| crystal | symmetry | system | theory | result | measured |
|---|---|---|---|---|---|
| Pb4MnO5 | P2_1/m, #11 | - | r²SCAN+U | density 8.19 g/cm³ | - |
| HfTa2O6 | P4_2/mnm, #136 | - | r2SCAN | density 9.74 g/cm³; energy above competing phases 103 meV/atom; cohesive energy 7.46 eV/atom | - |
| Tl2CuGaF6 | I4/mmm | no spin | r²SCAN+U | density 7.18 g/cm³ | - |
| CuGeO3 | P2_1/c, #14 | - | r2SCAN | density 5.99 g/cm³; energy above competing phases 80 meV/atom; cohesive energy 4.58 eV/atom | CuGeO3 (Pmma): density 5.11 g/cm³ |
| BeMoO4 | P6_3, #173 | - | r2SCAN | density 2.38 g/cm³; energy above competing phases 11 meV/atom; cohesive energy 5.83 eV/atom | - |
| Pb2WO5 | C2/c, #15 | - | r2SCAN | density 9.61 g/cm³; energy above competing phases 41 meV/atom; cohesive energy 5.31 eV/atom | - |
| Cs2Ta4O11 | P3m1 | - | r2SCAN | density 7.62 g/cm³; cohesive energy 6.71 eV/atom | - |
| MnPd2O4 | I4_1/amd, #141 | - | r²SCAN+U | density 6.52 g/cm³; energy above competing phases 226 meV/atom | - |
| Si2NF5 | P21 | - | r²SCAN+rVV10 | density 2.55 g/cm³; energy above competing phases 2 meV/atom; cohesive energy 5.31 eV/atom | - |
| HfTa3O6 | R-3, #148 | - | r2SCAN | density 9.77 g/cm³; energy above competing phases 2 meV/atom; cohesive energy 7.61 eV/atom | - |
| PbI2 | P31c | - | PBE | density 5.34 g/cm³; energy above competing phases 36 meV/atom; cohesive energy 2.49 eV/atom | PbI2 (P-3m1): cohesive energy 140.5 kcal/mol, or 2.031 eV per atom (298 K); PbI2 (hexagonal, P-3m1): density 6160 kg/m³ (298 K) |
| LuInN2 | R-3m, #166 | - | r2SCAN | density 10.16 g/cm³; energy above competing phases 93 meV/atom; cohesive energy 5.07 eV/atom | - |
| RbLiTe | P6_3/mmc, #194 | - | PBE | density 3.49 g/cm³; energy above competing phases 38 meV/atom; cohesive energy 2.63 eV/atom | - |
| ordered Zr0.75Ti0.25Fe2 | R3m, #160 | - | r2SCAN | density 7.32 g/cm³; energy above competing phases 2 meV/atom; cohesive energy 5.13 eV/atom; states at Fermi level 0.61 per eV per atom | - |
| ThB6 | Pm-3m, #221 | NM calculation | PBE | density 7.11 g/cm³; cohesive energy 6.74 eV/atom; states at Fermi level 0.21 per eV per atom | ThB6 (Pm-3m): density 7.1 g/cm³ (given as specific gravity); ThB6 (cubic, Pm-3m): cohesive energy 6.26 eV per atom (atomization energy from thermochemical data at 298 K) |
| Li3PrAs2 | P-3m1 | - | r2SCAN | density 4.58 g/cm³; energy above competing phases -12 meV/atom | - |